Calculated properties

In$_{6}$BP$_{4}$As$_{3}$ (space group #160) / r²SCAN / lowest optical phonon at the zone centre (negative if imaginary) 29.33 cm⁻¹
Fe$_{3}$CoMn$_{2}$ (space group #123) / PBEsol (remark: doubtful) / lowest optical phonon at the zone centre (negative if imaginary) 126.8 cm⁻¹